Ba3B10O17Br2 in C2/c
functional: r²SCAN
average Bader volume per Ba atom: 25.2 Å^3
average Bader volume per B atom: 1.4 Å^3
average Bader volume per O atom: 14.8 Å^3
average Bader volume per Br atom: 42.2 Å^3

CuSnP2 in I-42d
functional: r²SCAN
average Bader volume per Cu atom: 14.3 Å^3
average Bader volume per Sn atom: 21.9 Å^3
average Bader volume per P atom: 24.0 Å^3

ZrPd14In in P4/mmm
functional: r²SCAN
average Bader volume per Zr atom: 12.1 Å^3
average Bader volume per Pd atom: 15.8 Å^3
average Bader volume per In atom: 14.1 Å^3

Ca6Ag5Bi in Immm
functional: r²SCAN
average Bader volume per Ca atom: 15.2 Å^3
average Bader volume per Ag atom: 35.1 Å^3
average Bader volume per Bi atom: 44.9 Å^3

Fr6H5F in C2/m
functional: r2SCAN+rVV10
average Bader volume per Fr atom: 45.1 Å^3
average Bader volume per H atom: 18.6 Å^3
average Bader volume per F atom: 18.2 Å^3

CuMg30FeO32 in P4/mmm
functional: r2SCAN+U
average Bader volume per Cu atom: 8.8 Å^3
average Bader volume per Mg atom: 4.5 Å^3
average Bader volume per Fe atom: 8.8 Å^3
average Bader volume per O atom: 13.9 Å^3

Zr2AgAl2 in P4/mbm
functional: r²SCAN
average Bader volume per Zr atom: 17.1 Å^3
average Bader volume per Ag atom: 27.5 Å^3
average Bader volume per Al atom: 16.8 Å^3

Tl2HfBr5Cl in I4mm
functional: r2SCAN+rVV10
average Bader volume per Tl atom: 32.1 Å^3
average Bader volume per Hf atom: 12.0 Å^3
average Bader volume per Br atom: 33.9 Å^3
average Bader volume per Cl atom: 30.0 Å^3

Cu3GeTe4 in Pmn2_1
functional: r2SCAN+rVV10
average Bader volume per Cu atom: 16.5 Å^3
average Bader volume per Ge atom: 21.0 Å^3
average Bader volume per Te atom: 33.9 Å^3

La10Ga3Te3 in P-62m
functional: r²SCAN
average Bader volume per La atom: 29.1 Å^3
average Bader volume per Ga atom: 35.7 Å^3
average Bader volume per Te atom: 38.4 Å^3

Zr2CuGa3 in Cm
functional: r²SCAN
average Bader volume per Zr atom: 15.5 Å^3
average Bader volume per Cu atom: 15.6 Å^3
average Bader volume per Ga atom: 18.1 Å^3

RaPuS3 in Pnma
functional: r2SCAN+rVV10
average Bader volume per Ra atom: 31.3 Å^3
average Bader volume per Pu atom: 18.4 Å^3
average Bader volume per S atom: 30.6 Å^3

ScZr5 in P-62m
functional: r²SCAN
average Bader volume per Sc atom: 13.8 Å^3
average Bader volume per Zr atom: 25.4 Å^3

NaYPuCl6 in P-31c
functional: r2SCAN+U
average Bader volume per Na atom: 9.1 Å^3
average Bader volume per Y atom: 14.1 Å^3
average Bader volume per Pu atom: 25.0 Å^3
average Bader volume per Cl atom: 34.6 Å^3

HfPd12Cu6 in R-3
functional: r²SCAN
average Bader volume per Hf atom: 11.8 Å^3
average Bader volume per Pd atom: 15.7 Å^3
average Bader volume per Cu atom: 11.6 Å^3

Y2Si4CN6 in P2_1/c
functional: r²SCAN
average Bader volume per Y atom: 13.4 Å^3
average Bader volume per Si atom: 3.5 Å^3
average Bader volume per C atom: 17.2 Å^3
average Bader volume per N atom: 15.7 Å^3